Crystal & Method & Remark & Result \\
\hline
P-3m1 NiTe2(0001) on Fm-3m ZrN(100) & r²SCAN+rVV10 & - & work of separation W$_{sep}$ 1.48 J/m2; shortest nearest-neighbor distance across the interface 2.99 Å; contact potential difference 2.49 eV \\
tetragonal Bi$_{2}$O$_{2}$Se (103)/rhombohedral Bi$_{2}$Te$_{3}$ (0001), coincidence cell 2 & r²SCAN+rVV10 & - & work of separation W$_{sep}$ 0.359 J/m2; shortest nearest-neighbor distance across the interface 3.26 Å; interface dipole potential 0.00443 eV \\
cubic CdTe (100)/cubic GeTe (100) & r²SCAN+rVV10 & - & work of separation W$_{sep}$ 0.356 J/m2; shortest nearest-neighbor distance across the interface 3.01 Å; interface dipole potential 0.355 eV \\
I-42d AgInS2(101) on Fm-3m PbTe(110), fit 2 & r²SCAN+rVV10 & - & work of separation W$_{sep}$ 0.651 J/m2; shortest nearest-neighbor distance across the interface 2.81 Å; interface dipole potential 1.22 eV \\
Pm-3m ZrRh3(100) on F-43m LiAlGe(100) & r²SCAN+rVV10 & this method failed a lab check: work of separation & work of separation W$_{sep}$ 3.84 J/m2 \\
I41/amd Mo2N(101) on F-43m GaN(110) & r²SCAN+rVV10 & this method failed a lab check: work of separation & work of separation W$_{sep}$ 3.68 J/m2 \\
P-4m2 InGaP2(001) [zincblende (100)] on I-42m Cu2CdSnS4(001) & r²SCAN+rVV10 & - & work of separation W$_{sep}$ 1.50 J/m2; shortest nearest-neighbor distance across the interface 2.23 Å; interface dipole potential 0.176 eV \\
I41/amd MoB(001) on Im-3m W(100) & r²SCAN+rVV10 & - & work of separation W$_{sep}$ 6.02 J/m2; shortest nearest-neighbor distance across the interface 2.37 Å; contact potential difference 0.443 eV \\
cubic TiRu (110)/cubic Ge (100) & r²SCAN+rVV10 & this method failed a lab check: work of separation & work of separation W$_{sep}$ 2.88 J/m2 \\
P-43n Ag3PO4(100) on I-42d MgGeP2(001) & r²SCAN+rVV10 & - & work of separation W$_{sep}$ 2.02 J/m2; shortest nearest-neighbor distance across the interface 1.98 Å; interface dipole potential 0.779 eV \\
cubic TiNiSn (110)/hexagonal SrIn$_{2}$P$_{2}$ (10$\bar{1}$0) & r²SCAN+rVV10 & - & work of separation W$_{sep}$ 1.80 J/m2; shortest nearest-neighbor distance across the interface 2.17 Å; interface dipole potential 1.25 eV \\
tetragonal CuInS$_{2}$ (101)/trigonal MgAl$_{2}$C$_{2}$ (10$\bar{1}$1) & r²SCAN+rVV10 & - & work of separation W$_{sep}$ 0.907 J/m2; shortest nearest-neighbor distance across the interface 1.90 Å; interface dipole potential 1.07 eV \\
rhombohedral CaPdF$_{6}$ (01$\bar{1}$2)/α-BiNbO$_{4}$ (010) & r²SCAN+rVV10 & - & work of separation W$_{sep}$ 0.253 J/m2; shortest nearest-neighbor distance across the interface 2.70 Å; interface dipole potential 1.41 eV \\
rock-salt KF (100)/tetragonal CuGaS$_{2}$ (101) & r²SCAN+rVV10 & - & work of separation W$_{sep}$ 0.350 J/m2; shortest nearest-neighbor distance across the interface 1.87 Å; interface dipole potential -1.58 eV \\
tetragonal Y$_{2}$BiO$_{2}$ (101)/fcc Cu (111), coincidence cell 4 & r²SCAN+rVV10 & - & work of separation W$_{sep}$ 1.38 J/m2; shortest nearest-neighbor distance across the interface 2.24 Å; contact potential difference -1.36 eV \\
fcc Al (100)/D022 NbGa$_{3}$ (001) & r²SCAN+rVV10 & - & work of separation W$_{sep}$ 2.82 J/m2; shortest nearest-neighbor distance across the interface 2.58 Å; contact potential difference 0.00446 eV \\
P4/nmm SnO(001) on Fm-3m PbS(100) & r²SCAN+rVV10 & - & work of separation W$_{sep}$ 0.321 J/m2; shortest nearest-neighbor distance across the interface 3.54 Å; interface dipole potential -0.0907 eV \\
antifluorite Rh$_{2}$P (100)/rutile RuO$_{2}$ (110), coincidence cell 2 & r²SCAN+rVV10 & - & work of separation W$_{sep}$ 2.40 J/m2; shortest nearest-neighbor distance across the interface 1.88 Å; contact potential difference -0.962 eV \\
Pnma SnS(100) on Pnma BaH2(001), fit 2 & r²SCAN+rVV10 & - & work of separation W$_{sep}$ 0.466 J/m2; shortest nearest-neighbor distance across the interface 2.01 Å; interface dipole potential 1.47 eV \\
cubic BaO (100)/cubic InP (100) & r²SCAN+rVV10 & - & work of separation W$_{sep}$ 0.888 J/m2; shortest nearest-neighbor distance across the interface 2.14 Å; interface dipole potential -2.55 eV \\
Pm-3m VIr3(110) on Pa-3 MgSe2(110) & r²SCAN+rVV10 & this method failed a lab check: work of separation & work of separation W$_{sep}$ 2.83 J/m2 \\
orthorhombic Ag$_{3}$AsS$_{4}$ (010)/fluorite CaF$_{2}$ (111) & r²SCAN+rVV10 & - & work of separation W$_{sep}$ 0.338 J/m2; shortest nearest-neighbor distance across the interface 2.64 Å; interface dipole potential 0.517 eV \\
Cmce P(010) on Pna21 MgGeN2(010) & r²SCAN+rVV10 & - & work of separation W$_{sep}$ 0.622 J/m2; shortest nearest-neighbor distance across the interface 1.70 Å; interface dipole potential 0.706 eV \\
cubic NaBr (100)/orthorhombic PdSe$_{2}$ (001) & r²SCAN+rVV10 & - & work of separation W$_{sep}$ 0.323 J/m2; shortest nearest-neighbor distance across the interface 3.09 Å; interface dipole potential -0.164 eV \\